Calculated properties

La3O8 (P-62m, no. 189) was studied in HSE06 (remark: doubtful: this method may have relaxed the cell to another structure than the given one), where its average DOS within approximately ±0.4 eV of the Fermi level equals 0.386 states/eV per atom.